First-principles data

WVSe4 (Cmm2), on the lattice of WMoSe4; rev-vdW-DF2; density of electronic states g(E) within roughly 0.2 eV on either side of the Fermi level 0.618 states/eV per atom